Compound; Symmetry; System; Method; Remark; Result
CoNiCu; C2; -1.5% biaxial strain in the (010) plane; PBEsol; -; net spin moment 0.7 μ_B/atom
ScAl5N6; C2/m; -; PET-OMat-S+D3(BJ) (machine-learned potential); -; lowest zone-center optical phonon frequency (negative if imaginary) 251.2 cm-1
ZrSnGe4Si2O16; Cm; -1.6% uniaxial strain along [001]; PBEsol; -; V/N 10 A^3/atom
ordered Hf0.5Zr0.5NbO4; P2; -; r²SCAN; -; ⟨dNN⟩ (Nb site, 6-fold coordination) 2.056 Å
Mn4Sn4O13; F-43m; -; PBE+U; -; unit-cell parameter a 9.955 Å
Co2NiSi6; I4/mmm; -; PBE; -; average DOS within approximately ±0.2 eV of the Fermi level 0.240 states/eV per atom
TiCrC2; P4/mmm; on the lattice of TiNbC2; PBEsol; -; net spin moment 0.4 μ_B/atom
HfCrN2; P4/mmm; -; PBE; -; "ρ 10.06 g/cc; mean nearest-neighbour distance 2.188 Å; unit-cell parameter a 3.122 Å; c 4.377 Å; ⟨dNN⟩ (Cr site, 6-fold coordination) 2.201 Å"
ordered Sc0.75Al0.25N; Cmmm; +2% uniaxial strain along [001]; PBEsol; -; V/N 11 A^3/atom
AgGaSSe; R3m; -; optB88-vdW; without LO-TO splitting; highest Γ-point phonon frequency 294 cm-1
YScInN3; P-3m1; P-3m1 order with 33% unlike pairs; PBEsol; -; electron band mass 0.46 m0
SrAl2ZrO6; Imm2; +1.6% biaxial strain in the (001) plane; PBE; -; "longest Al bond length in the first coordination shell 2.119 Å; lattice strain perpendicular to the (001) planes -0.858 %"
ordered Ta0.25Nb0.75Co3; Pmm2; -3.6% uniaxial strain along [010]; SevenNet-0 (machine-learned potential); -; "strain energy per atom 7.190 meV/atom; uniaxial stress (tension positive) -5.744 GPa"
Mg2HgIn2Pb; Pm; -1% biaxial strain in the (010) plane; PBEsol; -; "average DOS within approximately ±0.4 eV of the Fermi level 0.405 states/eV per atom; mean in-plane stress σ∥ (positive = tensile) -0.763 GPa"
ordered Ge0.25Sn0.75C; R3m; at 15 GPa; PBE; -; average DOS within approximately ±0.2 eV of the Fermi level 0.184 states/eV per atom
ordered Hf0.5Zr0.5NI; -; two-dimensional (2D) nanosheet; LDA; -; lowest zone-center optical phonon frequency (negative if imaginary) 64.28 cm-1